Computed values

With r²SCAN, we obtain for monoclinic Zn3TeO6 (C2/c, #15) a shear modulus G of 52 GPa and a Young's modulus (Y) of 141 GPa.
With r²SCAN, we obtain for TiTaN3 (Pcca) a ρ_calc of 8.12 g/cm3, a ΔE vs. competing phases of 44 meV atom⁻¹ and a cohesion energy of 6.83 eV atom⁻¹.
With r²SCAN, we obtain for tetragonal RaTl2GePo4 (210) (P-42_1c, #114) (remark: perhaps lowered by a distortion) a specific surface energy of 0.23 J m⁻².
Calculations on monoclinic Sc2SnTe5 (C2/m, #12) with r²SCAN+rVV10 yield a formation energy from the elements of -0.90 eV atom⁻¹.
Calculations on monoclinic Y2Cu5Bi (P2_1/m, #11) with r²SCAN yield a cell volume per atom of 18.6 A^3/atom.
With HSE06, we obtain for rhombohedral Ra3SrV2W2O12 (R-3, #148) a ρ_calc of 8.45 g/cm3 and a ΔE vs. competing phases of 56 meV atom⁻¹.
With r²SCAN, we obtain for tetragonal Sc2Ge (I4/mmm, #139) a ρ_calc of 3.94 g/cm3, a ΔE vs. competing phases of 265 meV atom⁻¹, a cohesion energy of 4.53 eV atom⁻¹ and a N(EF) of 0.74 per eV per atom.
With HSE06, we obtain for Cr3MnB8 (R-3m) a calculated energy band gap of 0.00 eV.